Calculated properties

* CCHCHCHC(a) → CHCHCHC(a) + C(a) on RuSi(110) (CsCl prototype, Ru/Si termination): optB88-vdW//rev-vdW-DF2 (remark: the same calculation in rev-vdW-DF2 missed its lab check) barrier height from the adsorbed reactant to the transition state 1.65 eV
* WSi2 (tungsten disilicide) [I4/mmm], Mo diffusion by exchange with a vacancy, on W's site, paired with a vacancy of W: PBEsol on r2SCAN geometries (remark: not checked against measurements; may not be converged with the cell's size; a structure wasn't relaxed in its final electronic state) vacancy–solute binding energy, positive for attraction 0.02 eV
* amorphous form of InGaZnO4, In atom (bonded to 6 O at 2.02 to 2.38 Å), defect-free, quenched sample 6: LAK on r2SCAN geometries (remark: such values missed their lab check, which had only other elements; a learned potential made the glass) C_Q(¹¹⁵In) -308 MHz
* a free-standing (100) film of 6 cation layers cut from polar orthorhombic (Pca21) ZrO2, polar axis c, 1×2 cell, bare, doped with 2 Y for Zr and 1 O vacancy per 51 Å² cell, dopants in the outermost cation layer: LDA on r2SCAN+rVV10 geometries (remark: not checked against measurements; the doped film is only metastable) dissolution energy of bixbyite Y2O3 with displaced host cations forming monoclinic ZrO2 -0.009 eV per Y, doping-induced change in the vacuum level difference (dopant-side surface minus opposite surface) -0.89 eV